Co3Al2Ge2 (space group Immm) / GGA-PBEsol / theoretical energy gap: 0.0 eV